TiN(100) (clean surface), reaction Ru(tmm)(CO)3 → Ru(tmm)(CO)2* + CO* (Ru(tmm)(CO)3 = tricarbonyl(trimethylenemethane)ruthenium) at a full inhibitor layer of diethyl disulfide (bound by Et2S2 → 2 C2H5S*; 2.8 per nm²), 1.78 nm² of surface per supercell by rev-vdW-DF2//r2SCAN+rVV10 (remark: not checked against measurements; its electronic state is in doubt) → activation barrier from the adsorbed state 2.51 eV
bare Ru(0001), reaction MeSO3H → CH3O3S* + H* (by C-H scission; MeSO3H = methanesulfonic acid), 1.01 nm² cell by r2SCAN+rVV10 (remark: this method missed its lab check on barriers; a lower, reacted state exists) → activation barrier from the adsorbed state 0.58 eV
amorphous HfO2 carrying chemisorbed O-Ru(C6H6)(chd·H)* (from Ru(C6H6)(chd) + O-H*, H added to chd), 6.7 OH per nm², reaction Ru(C6H6)(chd·H)* + H2 → RuH(C6H6)(chd·H)* + H* (with that H on an atom that held the fragment), 1.19 nm² of surface per supercell by ωB97M-V//r2SCAN+rVV10 (remark: not checked against measurements; a barrierless path may exist; a lower path may exist; one patch of a glass that a learned potential made) → activation barrier from the adsorbed state 2.04 eV, TS energy relative to separated reactants 1.91 eV
OCH3-terminated α-cristobalite SiO2(101) (4.9 OCH3/nm²), reaction MoOCl4 → MoOCl4* (with its Mo=O added across a bond of the surface's Si, which opens), 1.63 nm² of surface per supercell by r2SCAN+rVV10 (remark: this method missed its lab check on barriers) → activation barrier from the adsorbed state 3.02 eV, TS energy relative to separated reactants 2.29 eV
amorphous Al2O3 with 7.2 OH/nm², reaction Ru(acac)2(CO)2 → Ru(acac)2(CO)* + CO (Ru(acac)2(CO)2 = bis(acetylacetonato)dicarbonylruthenium), 2.22 nm² of surface per supercell by rev-vdW-DF2//r2SCAN+rVV10 (remark: r2SCAN+rVV10 missed its lab check on barriers; a higher saddle may lie on the way; an unconfirmed saddle; one patch of a glass that a learned potential made; the slab has a lower form) → activation barrier from the adsorbed state 2.18 eV, TS energy relative to separated reactants 0.87 eV
clean W(110) surface, reaction C6H6N* + H2 → aniline + H* at a full inhibitor layer of aniline (bound by aniline → C6H6N* + ½ H2; 2.7 per nm²), 1.48 nm² of surface per supercell by RPBE//r2SCAN+rVV10 (remark: r2SCAN+rVV10 missed its lab check on layers' densities and losses) → activation barrier from the adsorbed state 0.96 eV, TS energy relative to separated reactants 0.99 eV, max ΔE‡ from a minimum on the path 1.93 eV, ΔE_rxn (separated reactants → adsorbed products) -0.01 eV, overall reaction energy, separated reactants to separated products -0.16 eV, ΔE_des (gaseous product) -0.15 eV
uncovered WC(0001) terminated by W, reaction C4H12NSi* → CH3* + C3H9NSi* at a full inhibitor layer of (dimethylamino)trimethylsilane (bound by SiMe3(NMe2) → SiC4H12N* + CH3*; 1.1 per nm²), 0.88 nm² of surface per supercell by RPBE//r2SCAN+rVV10 (remark: r2SCAN+rVV10 missed its lab check on layers' densities and losses) → activation barrier 0.92 eV
clean Co(0001) surface, reaction Ru(acac)2(CO)2 → Ru(acac)2(CO)* + CO* (Ru(acac)2(CO)2 = bis(acetylacetonato)dicarbonylruthenium), 1.47 nm² of surface per supercell by RPBE//r2SCAN+rVV10 (remark: r2SCAN+rVV10 missed its lab check on barriers; crowded by its periodic images; the adsorbed molecule has a nearly broken bond) → activation barrier from the adsorbed state 0.34 eV
bare Cu(111), reaction Ru(acac)2(CO)2 → Ru(acac)(CO)2* + acac* (Ru(acac)2(CO)2 = bis(acetylacetonato)dicarbonylruthenium), 1.48 nm² cell by rev-vdW-DF2//r2SCAN+rVV10 (remark: r2SCAN+rVV10 missed its lab check on barriers; a higher saddle may lie on the way; the adsorbed molecule has a nearly broken bond) → activation barrier from the adsorbed state 0.23 eV
amorphous TiO2 carrying chemisorbed O-Ru(C6H6)(chd·H)* (from Ru(C6H6)(chd) + O-H*, H added to chd), 4.1 OH per nm², reaction Ru(C6H6)(chd·H)* + H2 → RuH(C6H6)(chd·H)* + H* (with that H on an atom that held the fragment), 1.46 nm² of surface per supercell by HSE06-D3(BJ)//r2SCAN+rVV10 (remark: not checked against measurements; a lower path may exist; one patch of a glass that a learned potential made) → activation barrier from the adsorbed state 1.12 eV, TS energy relative to separated reactants 1.00 eV
Si(100)-(2×1), with one NH2 and one H on each dimer, and every NH2 on the same side of the row, reaction N-H* + Ru(tmm)(CO)3 → N-Ru(CO)3(tmm·H)* (Ru(tmm)(CO)3 = tricarbonyl(trimethylenemethane)ruthenium), 1.18 nm² cell by rev-vdW-DF2//r2SCAN+rVV10 (remark: r2SCAN+rVV10 missed its lab check on barriers; the saddle may be that of another motion) → activation barrier from the adsorbed state 1.07 eV, TS energy relative to separated reactants 0.61 eV
bare tetragonal W2N(001), β-Mo2N-type, reaction Ru(EtCp)2 → C14H17Ru* + H* (by C-H scission, on the surface's metal atoms; Ru(EtCp)2 = bis(ethylcyclopentadienyl)ruthenium), 1.46 nm² of surface per supercell by r2SCAN+rVV10 (remark: this method missed its lab check on barriers; crowded by its periodic images; the adsorbed molecule has a nearly broken bond; the slab has a lower form) → activation barrier from the adsorbed state 0.20 eV